First-principles data

Task: estimate the r2SCAN ΔSCF on r2SCAN+rVV10 geometries result for a surface W atom (bonded to H and 10 W, and to Si of the adsorbate; level with the adsorbate-free surface's top heavy atom; one of 4 alike) beside intact adsorbed Si2H6 on clean W(110) (coverage 0.88 × 10¹⁴ cm⁻²) (remark: its lab check passed, but had no case like this; partly dissociated, with a bond stretched by over 18%; at best metastable, as a reacted form is lower).
Answer: W 4f7/2 core-level binding energy (CLBE, Fermi-level reference, aligned to one measured peak) 31.06 eV, ΔEB(W 4f7/2) relative to the substrate line -0.33 eV, initial-state component of the W 4f7/2 binding energy shift with respect to the substrate line -0.23 eV and final-state contribution to the W 4f7/2 core-level shift relative to the substrate peak -0.10 eV